Calculations on one Ir atom on free-standing pristine monolayer WSe$_{2}$ in the 1H phase, under 4% biaxial tension with RPBE on r2SCAN+rVV10 geometries (remark: the same calculation in r2SCAN+rVV10 missed its lab check) yield a binding energy (at its deepest site, against the free atom, positive if bound) of 3.31 eV and an energy relative to the free atom (at the transition state for passing through) of -2.10 eV.

Calculations on the O$_{\mathrm{i}}$–O$_{\mathrm{i}}$ complex in c-Si (charge 0, atom: O with 2 Si at 1.62 to 1.64 Å, part of the defect) with PBEsol ΔSCF on r2SCAN geometries (remark: such values missed their lab check; one k-point can split like atoms by about 0.3 eV) yield a core-level O 1s binding-energy shift (relative to interstitial O at charge 0) of 0.20 eV.

Calculations on solid C2H4Cl6Si2 (SMILES Cl[Si](Cl)(Cl)CC[Si](Cl)(Cl)Cl) (molecular crystal, SG P21/c, 2 f.u./primitive cell) with rev-vdW-DF2 (remark: this method missed its lab check on differences between like compounds; probably too high, as the crystal has no thermal expansion or disorder) yield a sublimation entropy at 298 K and 1 bar of 205 J/(mol K).

With harmonic transition-state theory on RPBE//rev-vdW-DF2, we obtain for the reaction Ta((CH3)3CN)(NH2)* → Ta((CH3)3CN)(NH)* + H* on N-terminated ε-TaN(10-11) (remark: the barrier may be too low, as DFT didn't follow the whole path) a log10 of the forward rate constant in s⁻¹ (200 °C) of 2.8, a log10 of the forward rate constant in s⁻¹ (300 °C) of 4.6, a log10 of the forward rate constant in s⁻¹ (400 °C) of 5.9 and a log10 of the backward rate constant in s⁻¹ (300 °C, per site at unit coverages) of -1.2.